Simulation summary

At the DFT-HSE06 level, orthorhombic LiBaScTe3 (Cmcm, no. 63) shows a theoretical direct gap E_g^dir of 1.51 eV, a theoretical electronic band gap E_g with SOC included of 0.99 eV and a theoretical direct band gap with SOC of 1.35 eV.
At the r2SCAN+U level, tetragonal Ca3FeAlZr2SiO12 (I-42d, no. 122) shows a theoretical direct gap E_g^dir of 3.34 eV.
According to DFT-HSE06, triclinic C30H28Cu2N6O12 (P-1, no. 2) has a theoretical direct gap E_g^dir of 3.43 eV.
According to DFT-HSE06, trigonal CsNaOs2O8 (P-3m1, no. 164) has a theoretical direct gap E_g^dir of 1.55 eV.
At the DFT-HSE06 level, rhombohedral Fr4HgAs2 (R-3m, no. 166) shows a theoretical direct gap E_g^dir of 1.18 eV, a theoretical electronic band gap E_g with SOC included of 0.82 eV and a theoretical direct band gap with SOC of 1.04 eV.
At the DFT-HSE06 level, Rb2Li3Cl5 (Immm) shows a theoretical direct gap E_g^dir of 6.09 eV and a theoretical electronic band gap E_g with SOC included of 6.05 eV.
According to DFT-HSE06, hexagonal Cs3AuO (P63/mmc, no. 194) has a theoretical direct gap E_g^dir of 2.44 eV, a theoretical electronic band gap E_g with SOC included of 2.36 eV and a theoretical direct band gap with SOC of 2.36 eV.
According to r2SCAN+rVV10, tetragonal FrAuI2Cl (I4/mmm, no. 139) has a theoretical direct gap E_g^dir of 0.63 eV, a theoretical electronic band gap E_g with SOC included of 0.53 eV and a theoretical direct band gap with SOC of 0.54 eV.
According to DFT-HSE06, orthorhombic SrCa3Ge2 (Pmc21, no. 26) has a theoretical direct gap E_g^dir of 0.82 eV and a theoretical electronic band gap E_g with SOC included of 0.81 eV.
According to DFT-HSE06, triclinic C4H10BaN8O6 (P-1, no. 2) has a theoretical direct gap E_g^dir of 3.14 eV and a theoretical electronic band gap E_g with SOC included of 3.14 eV.
According to DFT-HSE06, monoclinic Rb3LiOsO4 (C2/c, no. 15) has a theoretical direct gap E_g^dir of 2.12 eV.
According to DFT-HSE06, C10H10BrNO3S (P-1) has a theoretical direct gap E_g^dir of 3.34 eV and a theoretical electronic band gap E_g with SOC included of 3.34 eV.